First-principles data

Compound & Symmetry & Case & Method & Remark & Result \\
\hline
CsNaLiSb & #11 & - & HSE & - & theoretical band gap 1.22 eV \\
Zn4InGaO7 & P63/mmc & - & r²SCAN & - & electron mass (in the ab plane) 0.23 m_e; electron mass (along c) 0.23 m_e \\
Na2BiInCl6 & #146 & - & r²SCAN+rVV10 shifted to the HSE06 gap & - & onset of direct absorption at 1 per μm 3.89 eV; theoretical onset above band gap 0.06 eV; onset of direct absorption at 10 per μm 3.91 eV; direct absorption at 589 nm 0.00 per μm; efficiency of an ideal solar cell 0.5 μm thick by direct absorption 0.1 % \\
Nb6SnSb & #38 & Mössbauer hyperfine parameters of 121Sb & r²SCAN & - & isomer shift against InSb (Sb) 2.89 mm/s; quadrupole coupling (Sb) -1.73 mm/s; field gradient Vzz (Sb) 3.94 ×10²¹ V/m²; field gradient's asymmetry (Sb) 0.25 \\
BaCuMgF7 & #14 & - & r²SCAN & - & elastic constant (C11) 93.8 GPa; elastic constant (C12) 50.6 GPa; elastic constant (C13) 45.2 GPa; elastic constant (C22) 106 GPa; elastic constant (C23) 41.6 GPa; elastic constant (C33) 130 GPa \\
Ca3YMn3O3(BO3)4 & #6 & - & r²SCAN+U shifted to the HSE06 gap & - & refractive index at long wavelengths 1.86; electronic permittivity 3.45; refractive index at 589 nm 1.90; birefringence at long wavelengths 0.048; birefringence at 589 nm 0.055; Abbe number 26 \\
BaB2Te2S6 & #2 & - & r²SCAN+rVV10 & - & energy above hull 119 meV/atom; cohesive energy 4.11 eV/atom; density 3.43 g/cm³; formation energy with spin-orbit coupling -0.631 eV/atom \\
Ba5LaO6 & #12 & - & r²SCAN & - & mean Bader basin volume (Ba) 25.2 Å³; mean Bader basin volume (La) 19.7 Å³; mean Bader basin volume (O) 16.5 Å³ \\
Mn2Pd8As & #123 & - & r²SCAN & - & largest spin moment within a sphere 4.21 μB \\
Ba2AuGaN & #11 & - & r²SCAN+rVV10 & - & wavelength (dip in reflectance) 550 nm; reflectance (dip in reflectance) 27 % \\
ZnAlON & #26 & - & r²SCAN & - & elastic constant (C44) 77.2 GPa; elastic constant (C55) 70.0 GPa; elastic constant (C66) 67.7 GPa \\
VMo2Cr & #123 & - & r²SCAN & - & unscreened plasma energy of free electrons 6.83 eV; lowest plasmon 11.16 eV; sunlight absorbed by an opaque piece 34 %; daylight through a 10 nm film 12 %; width of hyperbolic range 0.00 eV; mean interband ε2 from 800 to 2500 nm 40 \\
Ti5NbRu4 & #123 & - & r²SCAN & metallic, and in good metals electrons carry most of the heat & bulk over shear modulus 2.07; longitudinal sound speed 6.39 km/s; transverse sound speed 3.47 km/s; mean sound speed 3.87 km/s; Debye temperature 467 K; minimum lattice thermal conductivity 1.2 W/(m K) \\
MgFeRuP2 & I-4m2 & - & r²SCAN & - & interband ε2 (0.5 eV) 53; interband ε2 (0.75 eV) 35; interband ε2 (1 eV) 21; interband ε2 (1.25 eV) 21; interband ε2 (1.5 eV) 19; interband ε2 (2 eV) 15 \\
K3ClF2 & Immm & - & r²SCAN+rVV10 & - & volume 23.2 Å³ per atom \\
CsTbBeSe3 & #63 & - & HSE & 4f levels left out & theoretical band gap 2.87 eV \\